Simulation summary

Within r2SCAN meta-GGA, NaCl2F8 (C2/c) is found to have a ΔE_hull of 71 meV atom⁻¹, a cohesive energy of 2.01 eV atom⁻¹ and a calculated density of 2.41 g cm⁻³. Within r2SCAN meta-GGA, tetragonal ordered Hf2.5Ti0.5Fe2 (P4/mmm) is found to have a ΔE_hull of 78 meV atom⁻¹, a cohesive energy of 5.60 eV atom⁻¹, a N(E_F) of 0.39 per eV per atom, an unrenormalised electronic heat capacity coefficient of 4.60 mJ/(mol K²), a calculated density of 11.79 g cm⁻³ and a formation enthalpy with spin-orbit coupling of -0.095 eV atom⁻¹. La6IrI10 (P-1) was studied in r2SCAN+rVV10, where its ΔE_hull equals 12 meV atom⁻¹, its cohesive energy equals 4.38 eV atom⁻¹, its calculated density equals 5.39 g cm⁻³ and its formation enthalpy with spin-orbit coupling equals -1.571 eV atom⁻¹. tetragonal Ti2TaO6 (P42nm) was studied in r2SCAN+U, where its ΔE_hull equals 1 meV atom⁻¹ and its formation enthalpy with spin-orbit coupling equals -3.257 eV atom⁻¹. tetragonal TiWMn2 (P4/mmm) was studied in r2SCAN meta-GGA, where its ΔE_hull equals 53 meV atom⁻¹. Y3ReC3 (Cmcm) was studied in r2SCAN meta-GGA, where its ΔE_hull equals 0.0 meV atom⁻¹, its cohesive energy equals 6.64 eV atom⁻¹, its N(E_F) equals 0.30 per eV per atom, its unrenormalised electronic heat capacity coefficient equals 5.04 mJ/(mol K²), its calculated density equals 6.91 g cm⁻³ and its formation enthalpy with spin-orbit coupling equals -0.527 eV atom⁻¹. LiAl2Br8 (C2/m) was studied in r2SCAN+rVV10, where its ΔE_hull equals 70 meV atom⁻¹, its N(E_F) equals 0.33 per eV per atom and its unrenormalised electronic heat capacity coefficient equals 8.5 mJ/(mol K²). orthorhombic Cr6CoRh5 (Immm) was studied in r2SCAN meta-GGA, where its ΔE_hull equals 55 meV atom⁻¹. Within r2SCAN meta-GGA, In3Ga (Imm2) is found to have a ΔE_hull of 86 meV atom⁻¹. Within r2SCAN meta-GGA, SrFeN2 (P21/c) is found to have a ΔE_hull of 40 meV atom⁻¹, a cohesive energy of 4.57 eV atom⁻¹, a N(E_F) of 0.22 per eV per atom, an unrenormalised electronic heat capacity coefficient of 2.04 mJ/(mol K²) and a calculated density of 4.88 g cm⁻³. triclinic TlV4O10 (P-1) was studied in r2SCAN+U, where its ΔE_hull equals 6 meV atom⁻¹ and its formation enthalpy with spin-orbit coupling equals -2.221 eV atom⁻¹. monoclinic Hf3Au2Ga4 (C2/m) was studied in r2SCAN meta-GGA, where its ΔE_hull equals 59 meV atom⁻¹.